Simulation summary

compound; space group; case; theory; result
Si2C3; I-4m2, tetragonal; under 10 GPa pressure; DD-r2SCANH; calculated smallest direct gap 2.808 eV
In4NP2As; Pm, monoclinic; -; PET-MAD-S 1.6 (machine-learned potential); elastic Debye temperature 285.6 K